DFT results

[r²SCAN+rVV10] IrO₂ (110) on Cu₂CdSiS₄ (110) (remark: this method failed a lab check: work of separation): work of separation = 1.05 J/m²